{"compound": "gaseous CBr3I⁺", "system": "doublet, rearranged, cation of: tribromoiodomethane", "method": "ωB97X-D3(BJ)", "remark": "the ion is at best metastable", "net atomic charge of carbon in the Hirshfeld scheme [e]": -0.04, "Hirshfeld q_min(Br) [e]": 0.14, "highest net charge on an individual bromine atom from Hirshfeld population analysis [e]": 0.27, "net atomic charge of iodine in the Hirshfeld scheme [e]": 0.50, "C Hirshfeld spin population": 0.02, "minimum Hirshfeld atomic spin population ρ_s(Br)": 0.00}
{"compound": "gaseous CHClI2⁻", "system": "doublet, in loosely held pieces, anion of: chlorodiiodomethane", "method": "ωB97X-D3(BJ)", "net atomic charge of carbon in the Hirshfeld scheme [e]": -0.14, "net atomic charge of hydrogen in the Hirshfeld scheme [e]": 0.04, "net atomic charge of chlorine in the Hirshfeld scheme [e]": -0.05, "Hirshfeld q_min(I) [e]": -0.84, "highest net charge on an individual iodine atom from Hirshfeld population analysis [e]": -0.02, "C Hirshfeld spin population": 0.67}